DFT results

GGA-PBEsol predicts that CoIn4Cu5 (#156) has a magnetization M of 0.13 μB/atom.
HSE gives FeCo10Ni (Pmm2) (at 20 GPa) a magnetization M of 1.84 μB/atom.
HSE12 gives MnFe8Pd2Ni (Pmm2) a magnetization M of 2.47 μB/atom.
PBEsol+SOC predicts that PuCo3 (#166) (biaxially strained by +1.5% in the (0001) plane) (remark: doubtful) has a magnetization M of 0.31 μB/atom.
GGA-PBEsol predicts that V2Pd3Pt3 (#69) has a magnetization M of 0.29 μB/atom.
LDA gives Fe4Al3Ge (P4/mmm) a magnetization M of 0.15 μB/atom.
LDA (VWN) gives Mn3Al2Ge (#65) a magnetization M of 1.05 μB/atom.
OFR2 gives B19 TiAu (pressure: 7.5 GPa) (remark: doubtful) a magnetization M of 0.49 μB/atom.